Simulation summary

With r2SCAN+rVV10, we obtain for CsSmGeS4 (P212121) (remark: without LO-TO splitting) an ω_max(Γ) of 425 cm^-1. With r²SCAN, we obtain for CrLiS₂ (P3̄m1, #164) a one-dimensional r.m.s. amplitude of vibration of lithium atoms at 0 K of 0.100 angstrom, a one-dimensional r.m.s. amplitude of vibration of chromium atoms at 0 K of 0.041 angstrom and a one-dimensional r.m.s. amplitude of vibration of sulfur atoms at 0 K of 0.048 angstrom. With r²SCAN, we obtain for fluorite-type CoSi₂ (Fm3̄m, #225) an unscreened plasma energy ħω_pl of 6.6 eV, a r.m.s. band velocity at the Fermi level of 0.80 ×10⁶ m/s, an electronic density of states N(EF) for both spin directions of 0.32 per eV per atom, an EPC constant λ of 0.39, a transport EPC parameter of 0.38 and a λtr-weighted median phonon energy of 33 meV. As measured, it has a plasma energy of 5.8 eV (optical). Calculations on ZrBa₄As₄ (P4₂/nmc, #137) with r2SCAN+rVV10 yield a one-dimensional r.m.s. amplitude of vibration of barium atoms at 298 K of 0.125 angstrom, a one-dimensional r.m.s. amplitude of vibration of zirconium atoms at 298 K of 0.097 angstrom and a one-dimensional r.m.s. amplitude of vibration of arsenic atoms at 298 K of 0.122 angstrom. Calculations on HgC₄N₂H₄Br₂ (C2/m, #12) with r2SCAN+rVV10 and r2SCAN yield an αe of 4.63, an electron polaron binding energy of 77 meV, a polaron mass for electrons of 5.2 m₀ and an average longitudinal optical (LO) phonon energy of 16 meV. Calculations on Y₈Si₁₁ (Imm2, #44) with r²SCAN yield an electrical resistivity along the a axis at 300 K of 70 μΩ-cm, an electrical resistivity along the b axis at 300 K of 34 μΩ-cm and an electrical resistivity along the c axis at 300 K of 100 μΩ-cm. Calculations on holes in the valence band of CdCl₂ (R3̄m, #166) with r2SCAN+SOC yield a S (600 K, doping 1e+18 cm⁻³) of 858 μV/K, a S (600 K, doping 1e+19 cm⁻³) of 660 μV/K, a S (600 K, doping 1e+20 cm⁻³) of 461 μV/K and a S (600 K, doping 1e+21 cm⁻³) of 265 μV/K. Calculations on InLaTeO₆ (P3̄1c, #163) with r²SCAN yield an enthalpy of formation of -2.15 eV atom⁻¹.